Calculated properties

Compound	Space group	Case	Method	Remark	Result	expt.
Na2MnS2	Ibam	-	PET-OMat-S (machine-learned potential)	not the ground state	G_VRH 13.53 GPa; VRH-averaged elastic modulus E 35.12 GPa; VRH Poisson's ratio 0.298; polycrystalline P-wave velocity 4.355 km/s; transverse wave speed c_T in a polycrystalline solid 2.338 km/s; Debye temperature (elastic) 276.8 K	-
C9H5F3MoO3	P1, no. 1	under an applied pressure of 2 GPa	r2SCAN+D3(BJ)-ATM	-	calculated smallest valence-to-conduction band gap at the same k-point 3.323 eV	-
1T-GeS2	P-3m1, no. 164	-	r2SCAN+D3(BJ)	-	ρ_calc 3.858 g/cm³; mean distance to the closest neighbouring atom 2.401 Å; lattice parameter along the a axis 3.405 Å; unit-cell edge length c 5.862 Å; smallest separation between any germanium atom and another atom 2.401 Å	GeS2 (phase not stated): density 2.94 g/cm³ (287 K)
Cd5ZnS5Se	Cm	-	GLLB-SC	-	directionally averaged hole effective mass (harmonic mean) 0.463 m_e	-
beta-cristobalite-type GeO2	I-42d, no. 122	-	PBEsol	-	stiffness matrix element C33 46.93 GPa; stiffness matrix element C44 16.71 GPa; VRH Poisson's ratio 0.236; polycrystalline P-wave velocity 3.700 km/s; transverse wave speed c_T in a polycrystalline solid 2.175 km/s; Debye temperature (elastic) 284.1 K	GeO2 (amorphous): Poisson's ratio 0.214 (glass), longitudinal speed of sound 3.61 km/s (290 K); GeO2 (rutile, P42/mnm): transverse speed of sound 4.9 km/s (298 K), Debye temperature 773.3 K (293 K, from elastic constants, Hill average of single-crystal elastic constants, ultrasonic pulse)
Cd5MgS3Te3	P3m1, no. 156	same cell size and shape as MgZn5S3Te3	TPSSh	-	calculated smallest valence-to-conduction band gap at the same k-point 0.912 eV	-
AsO6PbSb	P312, no. 149	-	HSE06	-	average electron effective mass 0.37 m_e	-
C4H6N2S2Sn	Pmmn	at 3 GPa	r2SCAN+rVV10+SOC	doubtful	directionally averaged hole effective mass (harmonic mean) 2.357 m_e	-
BiC3LuN6	R3, no. 146	-	r2SCAN	-	average electron effective mass 1.16 m_e	-
BrCN	I4mm, no. 107	-	RPA@r2SCAN	-	formation enthalpy 0.46 eV atom⁻¹	BrCN (Pmmn): formation enthalpy 33.58 kcal/mol, or 0.4854 eV/atom (298 K)
S2Sb	C2/m, no. 12	+1.5% biaxial strain parallel to (001)	LDA	doubtful	directionally averaged hole effective mass (harmonic mean) 0.271 m_e	-
rhombohedral BiAlO3	R3c	+0.5% biaxial strain in the (11-20) plane	PBEsol	-	strain energy per atom 0.337 meV per atom; average in-plane normal stress (+ tensile, − compressive) 1.337 GPa	-
AuBiCa	P63/mmc, no. 194	-	SevenNet-0 (machine-learned potential)	-	bulk modulus K 47 GPa	-
Ni4Sn3Ti	I4/mmm, no. 139	-	MACE-MPA-0 (machine-learned potential)	-	formation enthalpy -0.19 eV atom⁻¹	-
Co4NiRh3	P4mm, no. 99	-2.25% axial strain along [110] at fixed cross-section	PBEsol	-	DOS within ~0.2 eV of E_F 1.431 states/eV per atom; spin polarization around the Fermi energy -19.44 %; highest spin moment of any atom 1.637 μB; σ (uniaxial, tension positive) -9.042 GPa	-
Al2In3P3Sb2	Imm2, no. 44	+0.5% [100] uniaxial strain	HSE06	-	calculated energy band gap 1.13 eV	-
CGe3Sn8	P3m1, no. 156	-1.5% biaxial strain parallel to (0001)	rMS-RPBEl	-	DOS within ~0.4 eV of E_F 0.173 states/eV per atom	-
Rh3W	I4/mmm, no. 139	-	HSEsol	-	calculated energy band gap 0.00 eV	-
In6MoO12	R-3	-	r2SCAN+D3(BJ)	without LO-TO splitting	maximum zone-center phonon frequency (no LO-TO splitting) 789 cm⁻¹	-
S2Sb2Se	-	sheet	r2SCAN	-	average electron effective mass 0.22 m_e	-
CoV	Pm-3m, no. 221	-	MS1	-	magnetic moment per atom 1.00 Bohr magnetons per atom	-
Hf4MgN2Se	P-6m2	-	r2SCAN	-	DOS within ~0.2 eV of E_F 0.397 states/eV per atom	-
Hg6SSe2Te3	Pmm2, no. 25	-	r2SCAN	-	calculated energy band gap 0.00 eV	-
Ag7Cu	R-3m, no. 166	-2% biaxial strain parallel to (0001)	r2SCAN	-	lattice parameter along the a axis 2.827 Å; unit-cell edge length c 56.46 Å; ρ_calc 10.44 g/cm³; mean distance to the closest neighbouring atom 2.776 Å; minimum first-shell coordination distance d_min of Cu 2.692 Å; distance from Cu to its farthest first-shell neighbor 2.827 Å	-